At the DD-PBE0 on HSE06 geometries level, a vacant silicon site in ZrSiO<sub>4</sub> (space group #141) (charge 0, spin 1, about C1 symmetry, nucleus: O with 1 O at 1.20 Å and 2 Zr at 2.46 to 2.68 Å, 1.2 Å from the atom with the most spin) (remark: a lower, rearranged state exists; the state is in doubt) shows a ¹⁷O A<sub>iso</sub> of -34.3 MHz, a ¹⁷O anisotropic hfi parameter (A∥ − a)/2 of 38.1 MHz, a ¹⁷O quadrupole coupling constant of -10.1 MHz and a net unpaired spin inside the atomic Voronoi polyhedron of 0.819 electrons.

At the transition-state theory with Eckart tunneling on r²SCAN-D4//ωB97X-D3(BJ) (ωB97X-V for some structures) level, the gas-phase abstraction CoH(PF3)4 + Cl → Co(PF3)4 + HCl (remark: not checked against measurements; in ωB97M-V at 300 °C it's limited by collisions, so only an upper bound; overstated, as the saddle lies below the reactants) shows a log10 of the bimolecular rate constant in cm³/(molecule·s) at 100 °C (high-pressure limit) of -9.4, a log10 of the bimolecular rate constant in cm³/(molecule·s) at 200 °C (high-pressure limit) of -9.4, a log10 of the bimolecular rate constant in cm³/(molecule·s) at 300 °C (high-pressure limit) of -9.3 and a log10 of the bimolecular rate constant in cm³/(molecule·s) at 400 °C (high-pressure limit) of -9.3.

At the HISS level, V_O near the interfaces of a HfO<sub>2</sub>/SiO<sub>2</sub> bilayer on Si(001) (3.6 Å into amorphous HfO<sub>2</sub> from interface 3 (the second SiO<sub>2</sub>/HfO<sub>2</sub> interface), site bonded to 3 Hf) (remark: one site in one model; a metastable level in HSE06; the same calculation in HSE06 missed its lab check) shows a thermodynamic transition level ε(+1/0) relative to the Si valence band maximum of 0.69 eV.

At the PBEsol on r²SCAN+rVV10 geometries level, perovskite-type BaTiO<sub>3</sub> in which scandium replaces 1 of the titanium atoms and fluorine replaces 1 of the oxygen atoms in 8 formula units (most favorable arrangement found, cell and ions relaxed, space group Cm (No. 8), referred to pseudo-cubic axes a ≤ b ≤ c) (remark: not checked against measurements) shows a site-averaged aa component of the F Born effective charge tensor of -1.42 e, a mean F BEC along b of -1.42 e and a mean cc component of the Born effective charge tensor of F of -2.32 e.

At the LAK with a full core hole on r²SCAN geometries level, a hydroxyl's O at interstitial H (charge +1) in non-crystalline In–Ga–Zn oxide with [In]:[Ga]:[Zn] = 1:3:2 (remark: such values missed their lab check; a learned potential made the glass; some sites include a lasting rearrangement of the glass) shows a mean change in the O K-edge absorption threshold of each atom on introducing the defect, over the 4 O atoms bonded to 1 In, 1 Ga and 1 Zn of 1.71 eV, an O K-edge onset shift relative to the same atom without the defect, averaged over the 3 sites bonded to 1 In and 1 Zn of 1.98 eV, an O K-edge onset shift relative to the same atom without the defect, averaged over the 5 sites bonded to 1 In and 2 Zn of 2.02 eV, a 35-site average of the O K-edge NEXAFS centroid shift with respect to the same atom in the defect-free cell of 0.89 eV, a lowest value over 35 sites of the oxygen K-edge X-ray absorption centroid shift, referenced to the same atom without the defect of 0.37 eV and a highest value over 35 sites of the oxygen K-edge X-ray absorption centroid shift, referenced to the same atom without the defect of 1.45 eV.

At the r²SCAN+rVV10 level, the band of the Si-O stretch of O bonded to Mo and Si (mixed with the antisymmetric Mo-O stretch of O bonded to Mo and Si; one mode per cell) at the reacting site after the step O-H* + O-MoOCl3* → (O)2MoOCl2* + HCl (earlier: MoOCl4 binds at O-H and loses Cl as HCl) on amorphous SiO<sub>2</sub> with 4.1 OH/nm² (slab model with a cell area of 1.5 nm²) (remark: such values missed their lab check in r2SCAN+rVV10; one small patch, and a learned potential made the glass; the product may have lower forms) shows a wave number (harmonic) of 912 cm^-1 and a harmonic wavenumber ν̃ of the deuterated analogue (D instead of H) of 905 cm^-1.

At the r²SCAN+rVV10 level, a single Sn adatom on Si(111), with one H on each top Si atom shows a shortest adatom–H bond length at the saddle point of the hop with the lowest activation energy of 2.38 angstrom, a Δz from the clean surface's topmost atom, at the saddle point of the hop with the lowest activation energy of 0.79 angstrom, a Bader charge at the saddle point of the lowest-barrier hop of 0.27 e and a size of the adatom's Hirshfeld spin moment at the activated state of the easiest hop of 1.15 Bohr magnetons.

At the DFT (r2SCAN) level, polar o-Hf<sub>0.5</sub>Zr<sub>0.5</sub>O<sub>2</sub> with 6.25% of the cations replaced by Ba and 3.12% of the O sites left vacant as compensation (biaxially strained (0%) (111) film, one Hf<sub>15</sub>Zr<sub>15</sub>Ba<sub>2</sub>O<sub>62</sub> special quasi-random supercell, monodomain state, direction 1 the long axis and direction 3 the polar axis, with P measured from fluorite) (remark: not checked against measurements) shows a d33,f (clamped film, out-of-plane) of -5.19 pm/V.